Computed values

r²SCAN gives an O atom (bonded to 4 Zn; 2.84 Å from the defect) at interstitial H (charge +1; as a hydroxyl; nearest metals Zn at 2.4 Å, Zn at 2.5 Å, Zn at 2.5 Å, Zn at 2.6 Å and Zn at 2.6 Å) in amorphous ternary oxide containing gallium and zinc in a mole ratio of 1 to 5 (remark: not checked against measurements; a learned potential made the glass; without the cell's charged background, about 0.2 eV higher per unit of positive charge; with the core hole its sign may differ) an O 1s binding energy shift without final-state effects, relative to the O average in the defect-free film of -0.07 eV and an initial-state O 1s core-level binding energy shift relative to the same atom in the defect-free structure of -0.02 eV.
r²SCAN gives an O atom (bonded to 1 In and 2 Ga; 2.67 Å from the defect) at an O vacancy (charge +2; the missing O was bonded to 2 In and 2 Ga; nearest metals In at 2.2 Å, Ga at 2.3 Å, Ga at 2.4 Å, In at 2.7 Å and Ga at 3.3 Å) in amorphous InGaZnO4 (a-InGaZnO4) (remark: not checked against measurements; a learned potential made the glass; without the cell's charged background, about 0.2 eV higher per unit of positive charge; with the core hole its sign may differ) an O 1s binding energy shift without final-state effects, relative to the O average in the defect-free film of -0.24 eV and an initial-state O 1s core-level binding energy shift relative to the same atom in the defect-free structure of 0.24 eV.
r²SCAN gives an O atom (bonded to 3 In and 1 Zn; 3.52 Å from the defect) at an O vacancy (charge +2; the missing O was bonded to 4 Zn; nearest metals Zn at 2.0 Å, Zn at 2.1 Å, Zn at 2.3 Å, Zn at 2.5 Å and Zn at 3.5 Å) in amorphous ternary oxide containing indium and zinc in a mole ratio of 1 to 2 (remark: not checked against measurements; a learned potential made the glass; includes a lasting rearrangement of the glass; without the cell's charged background, about 0.2 eV higher per unit of positive charge; with the core hole its sign may differ) an O 1s binding energy shift without final-state effects, relative to the O average in the defect-free film of 0.68 eV and an initial-state O 1s core-level binding energy shift relative to the same atom in the defect-free structure of 0.37 eV.
r²SCAN predicts that an O atom (bonded to 3 Ga; 3.43 Å from the defect) at an O vacancy holding two H (charge +2; as one H on metal and a hydroxyl; the missing O was bonded to 3 Ga; nearest metals Ga at 1.9 Å, Ga at 2.3 Å, Ga at 2.5 Å, Ga at 2.7 Å and Ga at 2.9 Å) in amorphous Ga2O3 (a-Ga2O3) (remark: not checked against measurements; a learned potential made the glass; without the cell's charged background, about 0.2 eV higher per unit of positive charge; with the core hole its sign may differ) has an O 1s binding energy shift without final-state effects, relative to the O average in the defect-free film of 0.59 eV and an initial-state O 1s core-level binding energy shift relative to the same atom in the defect-free structure of 0.46 eV.
r²SCAN gives an O atom (bonded to 3 In and 1 Ga; 2.57 Å from the defect) at interstitial H (charge -1; as H on metal; nearest metals In at 1.8 Å, In at 2.3 Å, In at 2.7 Å, In at 3.0 Å and Ga at 3.2 Å) in amorphous InGaZnO_x (In/Ga/Zn molar ratio 3/1/1) (remark: not checked against measurements; a learned potential made the glass; usually not the lowest form at this charge; without the cell's charged background, about 0.2 eV higher per unit of positive charge; with the core hole its sign may differ) an O 1s binding energy shift without final-state effects, relative to the O average in the defect-free film of 0.39 eV and an initial-state O 1s core-level binding energy shift relative to the same atom in the defect-free structure of -0.30 eV.
r²SCAN predicts that an O atom (bonded to 1 In and 2 Ga; 3.15 Å from the defect) at an O vacancy holding one H (charge -1; as H on metal; the missing O was bonded to 2 In, 1 Ga and 1 Zn; nearest metals Ga at 1.9 Å, Zn at 2.1 Å, In at 2.2 Å, In at 2.4 Å and In at 3.6 Å) in amorphous InGaZnO_x (In/Ga/Zn molar ratio 3/2/1) (remark: not checked against measurements; a learned potential made the glass; it may ionize in a larger cell; metals trap two of the electrons, and in HSE06 such forms are almost never as stable as charge +1; without the cell's charged background, about 0.2 eV higher per unit of positive charge; with the core hole its sign may differ) has an O 1s binding energy shift without final-state effects, relative to the O average in the defect-free film of -0.21 eV and an initial-state O 1s core-level binding energy shift relative to the same atom in the defect-free structure of -0.02 eV.
r²SCAN gives an O atom (bonded to 3 Ga; 3.28 Å from the defect) at interstitial H (charge -1; as a hydroxyl; nearest metals Ga at 2.3 Å, Ga at 2.6 Å, In at 2.7 Å, Ga at 2.8 Å and Ga at 3.1 Å) in amorphous ternary oxide containing indium and gallium in a mole ratio of 1 to 5 (remark: not checked against measurements; a learned potential made the glass; metals trap two of the electrons, and in HSE06 such forms are almost never as stable as charge +1; without the cell's charged background, about 0.2 eV higher per unit of positive charge; with the core hole its sign may differ) an O 1s binding energy shift without final-state effects, relative to the O average in the defect-free film of 0.34 eV and an initial-state O 1s core-level binding energy shift relative to the same atom in the defect-free structure of 0.26 eV.
r²SCAN gives an O atom (bonded to 2 In and 2 Zn; 3.27 Å from the defect) at interstitial H (charge -1; as H on metal; nearest metals Zn at 1.7 Å, In at 2.0 Å, Zn at 2.5 Å, In at 3.1 Å and In at 3.3 Å) in amorphous ternary oxide containing indium and zinc in a mole ratio of 2 to 1 (remark: not checked against measurements; a learned potential made the glass; usually not the lowest form at this charge; includes a lasting rearrangement of the glass; without the cell's charged background, about 0.2 eV higher per unit of positive charge; with the core hole its sign may differ) an O 1s binding energy shift without final-state effects, relative to the O average in the defect-free film of 0.14 eV and an initial-state O 1s core-level binding energy shift relative to the same atom in the defect-free structure of 0.14 eV.
r²SCAN predicts that an O atom (bonded to 4 Zn; 2.72 Å from the defect) at an O vacancy holding two H (charge 0; as two H on metals; the missing O was bonded to 4 Zn; nearest metals Zn at 1.7 Å, Zn at 2.0 Å, Zn at 2.1 Å, Zn at 2.6 Å and In at 3.1 Å) in amorphous ternary oxide containing indium and zinc in a mole ratio of 1 to 5 (remark: not checked against measurements; a learned potential made the glass; with the core hole its sign may differ) has an O 1s binding energy shift without final-state effects, relative to the O average in the defect-free film of -0.03 eV and an initial-state O 1s core-level binding energy shift relative to the same atom in the defect-free structure of -0.10 eV.
r²SCAN predicts that an O atom (bonded to 1 Ga and 3 Zn; 3.37 Å from the defect) at an O vacancy with one H 2.9 Å away (charge -1; as H on metal; the missing O was bonded to 1 Ga and 3 Zn; the metals nearest to the vacant site are Zn at 1.7 Å, Ga at 1.7 Å, Zn at 1.7 Å, Zn at 2.6 Å and Zn at 2.9 Å) in amorphous InGaZnO_x (In/Ga/Zn molar ratio 1/3/6) (remark: not checked against measurements; a learned potential made the glass; metals trap two of the electrons, and in HSE06 such forms are almost never as stable as charge +1; without the cell's charged background, about 0.2 eV higher per unit of positive charge; with the core hole its sign may differ) has an O 1s binding energy shift without final-state effects, relative to the O average in the defect-free film of 0.68 eV and an initial-state O 1s core-level binding energy shift relative to the same atom in the defect-free structure of 0.08 eV.
r²SCAN predicts that an O atom (bonded to 3 In; 3.57 Å from the defect) at an O vacancy holding two H (charge 0; as two H on metals; the missing O was bonded to 4 In; nearest metals In at 2.1 Å, In at 2.2 Å, In at 2.4 Å, In at 2.9 Å and In at 3.9 Å) in amorphous In2O3 (a-In2O3) (remark: not checked against measurements; a learned potential made the glass; with the core hole its sign may differ) has an O 1s binding energy shift without final-state effects, relative to the O average in the defect-free film of -0.05 eV and an initial-state O 1s core-level binding energy shift relative to the same atom in the defect-free structure of -0.09 eV.
r²SCAN gives an O atom (neighbours Ga at 1.83 Å (which has 4 O), Ga at 1.94 Å (5 O), Ga at 1.96 Å (4 O); 2.61 Å from the defect) at an O vacancy holding two H (charge 0; as two H on metals; the missing O was bonded to 3 Ga; nearest metals Ga at 1.8 Å, Ga at 2.1 Å, Ga at 2.2 Å, Ga at 3.1 Å and Zn at 3.4 Å) in amorphous Ga-Zn oxide (Ga:Zn = 5:1) (remark: not checked against measurements; a learned potential made the glass; with the core hole its sign may differ) an O 1s binding energy shift without final-state effects, relative to the O average in the defect-free film of 0.47 eV and an initial-state O 1s core-level binding energy shift relative to the same atom in the defect-free structure of 0.25 eV.
r²SCAN predicts that an O atom (bonded to 4 In; 3.97 Å from the defect) at interstitial H (charge +1; as a hydroxyl; nearest metals Ga at 2.5 Å, In at 2.5 Å, Ga at 2.7 Å, In at 2.7 Å and Ga at 3.0 Å) in amorphous ternary oxide containing indium and gallium in a mole ratio of 3 to 1 (remark: not checked against measurements; a learned potential made the glass; includes a lasting rearrangement of the glass; without the cell's charged background, about 0.2 eV higher per unit of positive charge; with the core hole its sign may differ) has an O 1s binding energy shift without final-state effects, relative to the O average in the defect-free film of -0.28 eV and an initial-state O 1s core-level binding energy shift relative to the same atom in the defect-free structure of 0.04 eV.
r²SCAN gives an O atom (bonded to 2 In and 2 Zn; 3.13 Å from the defect) at an O vacancy holding one H (charge +1; as H on metal; the missing O was bonded to 4 In; nearest metals In at 2.0 Å, In at 2.4 Å, In at 2.4 Å, In at 2.9 Å and In at 3.4 Å) in amorphous ternary oxide containing indium and zinc in a mole ratio of 5 to 1 (remark: not checked against measurements; a learned potential made the glass; without the cell's charged background, about 0.2 eV higher per unit of positive charge; with the core hole its sign may differ) an O 1s binding energy shift without final-state effects, relative to the O average in the defect-free film of 0.12 eV and an initial-state O 1s core-level binding energy shift relative to the same atom in the defect-free structure of 0.10 eV.
r²SCAN gives an O atom (bonded to 3 Ga; 2.72 Å from the defect) at an O vacancy holding two H (charge +2; as one H on metal and a hydroxyl; the missing O was bonded to 2 Ga and 1 Zn; nearest metals Ga at 1.9 Å, Ga at 2.2 Å, Zn at 2.6 Å, Ga at 3.0 Å and Ga at 3.6 Å) in amorphous InGaZnO_x (In/Ga/Zn molar ratio 1/4/1) (remark: not checked against measurements; a learned potential made the glass; without the cell's charged background, about 0.2 eV higher per unit of positive charge; with the core hole its sign may differ) an O 1s binding energy shift without final-state effects, relative to the O average in the defect-free film of 0.92 eV and an initial-state O 1s core-level binding energy shift relative to the same atom in the defect-free structure of 0.79 eV.
r²SCAN gives an O atom (bonded to 2 In and 2 Zn; 3.05 Å from the defect) at an O vacancy (charge 0; the missing O was bonded to 3 In and 1 Zn; nearest metals In at 1.8 Å, Zn at 2.1 Å, In at 2.3 Å, In at 2.3 Å and Ga at 3.3 Å) in amorphous InGaZnO_x (In/Ga/Zn molar ratio 2/1/1) (remark: not checked against measurements; a learned potential made the glass; with the core hole its sign may differ) an O 1s binding energy shift without final-state effects, relative to the O average in the defect-free film of -0.34 eV and an initial-state O 1s core-level binding energy shift relative to the same atom in the defect-free structure of 0.11 eV.
r²SCAN predicts that an O atom (bonded to 2 Ga and 2 Zn; to 1 Ga and 2 Zn without the defect; 3.19 Å from the defect) at an O vacancy with one H 2.5 Å away (charge -1; as H on metal; the missing O was bonded to 1 Ga and 2 Zn; the metals nearest to the vacant site are Ga at 1.6 Å, Zn at 1.7 Å, Zn at 2.2 Å, Ga at 2.9 Å and Ga at 3.3 Å) in amorphous ternary oxide containing gallium and zinc in a mole ratio of 1 to 1 (remark: not checked against measurements; a learned potential made the glass; metals trap two of the electrons; without the cell's charged background, about 0.2 eV higher per unit of positive charge; with the core hole its sign may differ) has an O 1s binding energy shift without final-state effects, relative to the O average in the defect-free film of -0.22 eV and an initial-state O 1s core-level binding energy shift relative to the same atom in the defect-free structure of -0.06 eV.
r²SCAN gives an O atom (bonded to 2 In and 1 Ga; 2.97 Å from the defect) at an O vacancy with one H 2.4 Å away (charge -1; as H on metal; the missing O was bonded to 1 In and 2 Ga; the metals nearest to the vacant site are Ga at 1.3 Å, In at 1.9 Å, Ga at 2.2 Å, Ga at 3.6 Å and In at 3.6 Å) in amorphous ternary oxide containing indium and gallium in a mole ratio of 1 to 1 (remark: not checked against measurements; a learned potential made the glass; metals trap two of the electrons, and in HSE06 such forms are almost never as stable as charge +1; without the cell's charged background, about 0.2 eV higher per unit of positive charge; with the core hole its sign may differ) an O 1s binding energy shift without final-state effects, relative to the O average in the defect-free film of -0.44 eV and an initial-state O 1s core-level binding energy shift relative to the same atom in the defect-free structure of 0.04 eV.
r²SCAN predicts that an O atom (bonded to 1 In and 3 Zn; 3.88 Å from the defect) at interstitial H (charge -1; as a hydroxyl; nearest metals In at 2.3 Å, Zn at 2.5 Å, In at 2.5 Å, In at 2.7 Å and Zn at 3.0 Å) in amorphous InGaZnO_x (In/Ga/Zn molar ratio 5/1/3) (remark: not checked against measurements; a learned potential made the glass; metals trap two of the electrons, and in HSE06 such forms are almost never as stable as charge +1; includes a lasting rearrangement of the glass; without the cell's charged background, about 0.2 eV higher per unit of positive charge; with the core hole its sign may differ) has an O 1s binding energy shift without final-state effects, relative to the O average in the defect-free film of -0.30 eV and an initial-state O 1s core-level binding energy shift relative to the same atom in the defect-free structure of -0.15 eV.
r²SCAN gives an O atom (bonded to 3 In and 1 Zn; to 3 In without the defect; 3.10 Å from the defect) at interstitial H (charge -1; as a hydroxyl; nearest metals Zn at 2.5 Å, Zn at 2.6 Å, In at 2.8 Å, Ga at 3.0 Å and In at 3.2 Å) in amorphous InGaZnO_x (In/Ga/Zn molar ratio 2/1/3) (remark: not checked against measurements; a learned potential made the glass; it may ionize in a larger cell; metals trap two of the electrons, and in HSE06 such forms are almost never as stable as charge +1; includes a lasting rearrangement of the glass; without the cell's charged background, about 0.2 eV higher per unit of positive charge; with the core hole its sign may differ) an O 1s binding energy shift without final-state effects, relative to the O average in the defect-free film of -0.20 eV and an initial-state O 1s core-level binding energy shift relative to the same atom in the defect-free structure of 0.12 eV.
r²SCAN predicts that an O atom (bonded to 2 In and 2 Zn; 3.11 Å from the defect) at interstitial H (charge -1; as a hydroxyl; nearest metals Zn at 2.4 Å, Zn at 2.4 Å, Zn at 2.5 Å, Zn at 2.8 Å and In at 2.9 Å) in amorphous InGaZnO_x (In/Ga/Zn molar ratio 1/1/2) (remark: not checked against measurements; a learned potential made the glass; it may ionize in a larger cell; metals trap two of the electrons, and in HSE06 such forms are almost never as stable as charge +1; includes a lasting rearrangement of the glass; without the cell's charged background, about 0.2 eV higher per unit of positive charge; with the core hole its sign may differ) has an O 1s binding energy shift without final-state effects, relative to the O average in the defect-free film of 0.05 eV and an initial-state O 1s core-level binding energy shift relative to the same atom in the defect-free structure of -0.03 eV.
r²SCAN predicts that an O atom (bonded to 1 In and 2 Ga; 1.67 Å from the defect) at interstitial H (charge -1; as a hydroxyl; nearest metals Ga at 2.4 Å, In at 2.6 Å, Ga at 2.7 Å, Ga at 2.8 Å and Ga at 3.1 Å) in amorphous In-Ga oxide (In:Ga = 1:2) (remark: not checked against measurements; a learned potential made the glass; metals trap two of the electrons, and in HSE06 such forms are almost never as stable as charge +1; includes a lasting rearrangement of the glass; without the cell's charged background, about 0.2 eV higher per unit of positive charge; with the core hole its sign may differ) has an O 1s binding energy shift without final-state effects, relative to the O average in the defect-free film of -0.25 eV and an initial-state O 1s core-level binding energy shift relative to the same atom in the defect-free structure of 0.25 eV.
r²SCAN gives an O atom (neighbours Ga at 1.97 Å (which has 4 O), In at 2.17 Å (5 O), In at 2.22 Å (6 O), In at 2.24 Å (5 O); 2.65 Å from the defect) at an O vacancy (charge 0; the missing O was bonded to 4 In; nearest metals In at 1.8 Å, In at 1.9 Å, In at 2.4 Å, In at 2.5 Å and Ga at 3.5 Å) in amorphous ternary oxide containing indium and gallium in a mole ratio of 2 to 1 (remark: not checked against measurements; a learned potential made the glass; with the core hole its sign may differ) an O 1s binding energy shift without final-state effects, relative to the O average in the defect-free film of 0.94 eV and an initial-state O 1s core-level binding energy shift relative to the same atom in the defect-free structure of 0.32 eV.
r²SCAN gives an O atom (bonded to 2 Ga and 1 Zn; to 1 In, 1 Ga and 1 Zn without the defect; 3.40 Å from the defect) at an O vacancy with one H 3.9 Å away (charge -1; as H on metal; the missing O was bonded to 1 In, 2 Ga and 1 Zn; the metals nearest to the vacant site are Zn at 1.5 Å, Ga at 1.8 Å, Ga at 2.1 Å, Zn at 2.6 Å and In at 3.6 Å) in amorphous InGaZnO_x (In/Ga/Zn molar ratio 2/3/1) (remark: not checked against measurements; a learned potential made the glass; metals trap two of the electrons, and in HSE06 such forms are almost never as stable as charge +1; without the cell's charged background, about 0.2 eV higher per unit of positive charge; with the core hole its sign may differ) an O 1s binding energy shift without final-state effects, relative to the O average in the defect-free film of -0.56 eV and an initial-state O 1s core-level binding energy shift relative to the same atom in the defect-free structure of -0.09 eV.